gas-phase dissociative electron attachment e⁻ + As(OMe)2 → As(OMe) + OCH3⁻ / r²SCAN-D4//ωB97X-D3(BJ) (remark: not checked against measurements) / thermochemical threshold at 0 K 1.48 eV